Simulation summary

Calculations on Mg/Ti co-substituted AlN in the layered hexagonal phase, kept flat, with cation-site fractions of 8.33% and 8.33%, respectively (in-plane lattice fixed to that of wurtzite (0001) at +3% biaxial strain, one Al₄₀Mg₄Ti₄N₄₈ special quasirandom structure) with DFT (PBEsol) (remark: not checked against measurements) yield an a-axis lattice parameter of 3.250 Å and a cell parameter c of 4.269 Å.
Calculations on layered hexagonal (held flat) ZnO with Hf on 4.17% of the cation sites and compensating vacancies on 4.17% of the cation sites (stress-free, one quasi-random Zn44Hf2O48 cell) with r2SCAN meta-GGA (remark: not checked against measurements) yield an a-axis lattice parameter of 3.431 Å and a cell parameter c of 4.477 Å.
Calculations on Pca2₁ ZrO₂ with Ba on 3.12% and W on 3.12% of the cation sites (0 GPa, Zr₃₀BaWO₆₄ quasirandom supercell, single configuration) with r2SCAN+rVV10 (remark: not checked against measurements) yield an a-axis lattice parameter of 5.294 Å, a b-axis lattice parameter of 5.086 Å and a cell parameter c of 5.109 Å.
With r2SCAN+rVV10, we obtain for NaCl-type AlN with 12.5% Li and 25% Hf substitution on the cation sublattice (0 GPa, Al₃₀Hf₁₂Li₆N₄₈ quasirandom supercell, single configuration) (remark: not checked against measurements) an a-axis lattice parameter of 4.234 Å.
Calculations on 16-formula-unit rock-salt MgO supercell with 1 Nb_Mg and 3 Li_Mg (lowest arrangement found, stress-free, space group Fmm2, pseudocubic axes a ≤ b ≤ c) with r2SCAN+rVV10 (remark: not checked against measurements) yield a cell length a of 4.177 Å, a unit cell parameter b of 4.215 Å, a unit-cell edge length c of 4.215 Å, a Vf.u. of 18.55 Å³ and a greatest deviation of any interaxial angle from 90° of 0.1 degrees.
Calculations on polar orthorhombic (Pca21) ZrO2 with Al on 3.12% of the cation sites and H on 1.56% of the anion sites (stress-free, one quasi-random Zr31AlO63H cell) with r2SCAN+rVV10 (remark: not checked against measurements) yield an a-axis lattice parameter of 5.268 Å, a b-axis lattice parameter of 5.047 Å and a cell parameter c of 5.064 Å.
Calculations on SiC (space group F4̄3m, no. 216) (P = 4 GPa, hydrostatic and constant) with DFT (PBEsol) yield an a-axis length of 4.334 Å. When SiC (β, cubic, F-43m) at ambient pressure is measured, a = 4.36 Å (300 K).
With r2SCAN meta-GGA, we obtain for layered hexagonal (held flat) ZnO with Be on 8.33% of the cation sites (clamped to the wurtzite phase's (0001) plane at 0% biaxial strain, one quasi-random Zn44Be4O48 cell) (remark: not checked against measurements) an a-axis lattice parameter of 3.188 Å and a cell parameter c of 4.977 Å.
Calculations on cubic zinc-blende GaN with 8.33% of the cations substituted by Be and 8.33% by Hf (0 GPa, Ga₄₀Be₄Hf₄N₄₈ quasirandom supercell, single configuration) with DFT (PBEsol) (remark: not checked against measurements) yield an a-axis lattice parameter of 4.493 Å.
Calculations on wurtzite ZnS with Ca on 41.7% of the cation sites (stress-free, one quasi-random Zn28Ca20S48 cell) with HSE06 hybrid DFT (remark: not checked against measurements) yield an a-axis lattice parameter of 4.201 Å and a cell parameter c of 6.204 Å.
Calculations on planar-constrained hexagonal h-AlN doped with Zr on 6.25% of cation sites and charge-balanced by 2.08% cation vacancies (in-plane lattice fixed to that of wurtzite (0001) at 0% biaxial strain, one Al₄₄Zr₃N₄₈ special quasirandom structure) with r2SCAN+rVV10 (remark: not checked against measurements) yield an a-axis lattice parameter of 3.149 Å and a cell parameter c of 4.440 Å.
With DFT (PBEsol), we obtain for polar orthorhombic (Pca21) ZrO2 with Y on 12.5% of the cation sites and compensating vacancies on 3.12% of the O sites ((001) film at 0% biaxial strain, one quasi-random Zr28Y4O62 cell) (remark: not checked against measurements; a more distorted form of the stress-free polar phase is lower) an a-axis lattice parameter of 5.268 Å, a b-axis lattice parameter of 5.090 Å and a cell parameter c of 5.140 Å.
With RPBE, we obtain for ZnO (space group P6₃mc, no. 186) (WZ phase, constant pressure P = −2 GPa) an a-axis length of 3.340 Å and a cell parameter along the c axis of 5.389 Å.
With DFT-LDA, we obtain for NaCl-type Al₀.₇₅Sc₀.₂₅N with 8.33% Zn and 8.33% Zr substitution on the cation sublattice (0 GPa, Al₂₈Sc₁₂Zr₄Zn₄N₄₈ quasirandom supercell, single configuration) (remark: not checked against measurements) an a-axis lattice parameter of 4.213 Å.
With r2SCAN+rVV10, we obtain for an anatase TiO₂ supercell of 16 formula units with 1 V substituting for Ti and 1 N for O (stress-free Pm cell, most stable ordering found, in the frame of the ideal anatase cell with a ≤ b) (remark: not checked against measurements) a cell length a of 3.765 Å, a unit cell parameter b of 3.797 Å, a unit-cell edge length c of 9.476 Å, a Vf.u. of 33.87 Å³ and a greatest deviation of any interaxial angle from 90° of 0.2 degrees.
Calculations on polar orthorhombic (Pca21) Hf0.75Zr0.25O2 with Sc on 12.5% of the cation sites and compensating vacancies on 3.12% of the O sites (stress-free, one quasi-random Hf21Zr7Sc4O62 cell) with DFT (PBEsol) (remark: not checked against measurements) yield an a-axis lattice parameter of 5.204 Å, a b-axis lattice parameter of 5.030 Å and a cell parameter c of 5.070 Å.
Calculations on layered hexagonal (held flat) Zn0.67Mg0.33O with Na on 8.33% of the cation sites and compensating vacancies on 4.17% of the O sites (stress-free, one quasi-random Zn28Mg16Na4O46 cell) with DFT (PBEsol) (remark: not checked against measurements) yield an a-axis lattice parameter of 3.484 Å and a cell parameter c of 4.362 Å.
Calculations on cubic zinc-blende AlN with 16.7% of the cations substituted by Sr and 16.7% by Hf (0 GPa, Al₃₂Sr₈Hf₈N₄₈ quasirandom supercell, single configuration) with DFT (PBEsol) (remark: not checked against measurements) yield an a-axis lattice parameter of 4.643 Å.
With r2SCAN+rVV10, we obtain for perovskite BaZrO3 with 2 Y for Ba and 1 Ba vacancy in 8 formula units (lowest arrangement found, stress-free, space group Pmm2, pseudocubic axes a ≤ b ≤ c) (remark: not checked against measurements) a cell length a of 4.118 Å, a unit cell parameter b of 4.126 Å, a unit-cell edge length c of 4.144 Å, a Vf.u. of 70.42 Å³ and a mean metal–anion–metal bridging angle between octahedra of 159.6 degrees.
Calculations on Pca2₁ Hf₀.₅Zr₀.₅O₂ with La on 6.25% and W on 3.12% of the cation sites (0 GPa, Zr₁₅Hf₁₄La₂WO₆₄ quasirandom supercell, single configuration) with DFT (PBEsol) (remark: not checked against measurements) yield an a-axis lattice parameter of 5.272 Å, a b-axis lattice parameter of 5.076 Å and a cell parameter c of 5.095 Å.
With r2SCAN+rVV10, we obtain for the anatase polymorph of TiO₂ with 1 Mg and 2 Sb incorporated substitutionally at Ti sites for every 16 formula units (most stable of the configurations tested, unstressed, C2 space group, axes in the ideal anatase setting with a ≤ b) (remark: not checked against measurements) a cell length a of 3.799 Å, a unit cell parameter b of 3.799 Å, a unit-cell edge length c of 9.622 Å and a Vf.u. of 34.72 Å³.
With r2SCAN meta-GGA, we obtain for Pca2₁ ZrO₂ with La on 12.5% and Mo on 6.25% of the cation sites (0 GPa, Zr₂₆La₄Mo₂O₆₄ quasirandom supercell, single configuration) (remark: not checked against measurements) an a-axis lattice parameter of 5.383 Å, a b-axis lattice parameter of 5.157 Å and a cell parameter c of 5.174 Å.
With DFT (PBEsol), we obtain for Mg/Si co-substituted AlN in the layered hexagonal phase, kept flat, with cation-site fractions of 8.33% and 8.33%, respectively (in-plane lattice fixed to that of wurtzite (0001) at +3% biaxial strain, one Al₄₀Mg₄Si₄N₄₈ special quasirandom structure) (remark: not checked against measurements) an a-axis lattice parameter of 3.212 Å and a cell parameter c of 4.258 Å.
Calculations on Si (space group P6₃/mmc, no. 194) (hexagonal-diamond structure) with DFT (PBEsol) yield an a-axis length of 3.826 Å and a cell parameter along the c axis of 6.327 Å.
With r2SCAN+rVV10, we obtain for polar orthorhombic (Pca21) ZrO2 with La on 3.12% of the cation sites, Sc on 3.12% of the cation sites and compensating vacancies on 1.56% of the O sites (stress-free, one quasi-random Zr30LaScO63 cell) (remark: not checked against measurements) an a-axis lattice parameter of 5.278 Å, a b-axis lattice parameter of 5.067 Å and a cell parameter c of 5.105 Å.
Calculations on zinc blende AlN with Ca on 12.5% of the cation sites and compensating vacancies on 4.17% of the N sites (stress-free, one quasi-random Al42Ca6N46 cell) with DFT-LDA (remark: not checked against measurements) yield an a-axis lattice parameter of 4.437 Å.
Calculations on NaCl-type GaN with 4.17% Ca and 4.17% Ge substitution on the cation sublattice (0 GPa, Ga₄₄Ca₂Ge₂N₄₈ quasirandom supercell, single configuration) with DFT (PBEsol) (remark: not checked against measurements) yield an a-axis lattice parameter of 4.248 Å.
Calculations on cubic zinc-blende AlN with 4.17% of the cations substituted by Sr and 4.17% by Zr (0 GPa, Al₄₄Sr₂Zr₂N₄₈ quasirandom supercell, single configuration) with DFT (PBEsol) (remark: not checked against measurements) yield an a-axis lattice parameter of 4.446 Å.
Calculations on NaCl-type AlN with 25% Mg and 12.5% V substitution on the cation sublattice (0 GPa, Al₃₀Mg₁₂V₆N₄₈ quasirandom supercell, single configuration) with DFT (PBEsol) (remark: not checked against measurements) yield an a-axis lattice parameter of 4.127 Å.
Calculations on HfO₂ (polar orthorhombic, No. 29) doped with Al on 6.25% of cation sites and H on 3.12% of anion sites (0 GPa, Hf₃₀Al₂O₆₂H₂ quasirandom supercell, single configuration) with r2SCAN+rVV10 (remark: not checked against measurements) yield an a-axis lattice parameter of 5.231 Å, a b-axis lattice parameter of 4.990 Å and a cell parameter c of 5.006 Å.
Calculations on (Pb, F) co-doped anatase TiO₂ (1 Pb_Ti + 2 F_O in 16 f.u.) (lowest-energy configuration found, relaxed to zero stress, space group P4̄m2, parent anatase axes with a ≤ b) with DFT-LDA (remark: not checked against measurements) yield a cell length a of 3.746 Å, a unit cell parameter b of 3.746 Å, a unit-cell edge length c of 9.968 Å and a Vf.u. of 34.97 Å³.
With DFT-LDA, we obtain for a perovskite BaTiO₃ supercell of 8 formula units with 1 Ti replaced by Al and 1 H added interstitially (stress-free P1 cell, most stable ordering found, pseudocubic frame with a ≤ b ≤ c) (remark: not checked against measurements) a cell length a of 3.916 Å, a unit cell parameter b of 3.953 Å, a unit-cell edge length c of 3.967 Å, a Vf.u. of 61.41 Å³, a mean metal–anion–metal bridging angle between octahedra of 175.0 degrees and a greatest deviation of any interaxial angle from 90° of 0.4 degrees.